DFT results

Crystal  Space group  System  Method  E_vac − E_F [eV]
YGe(001)  No. 141  5.3 Å thick layer  LDA  3.04
Bi2Hg(10-11)  No. 164  9.4 Å thick layer  PBEsol+D3(BJ)  4.09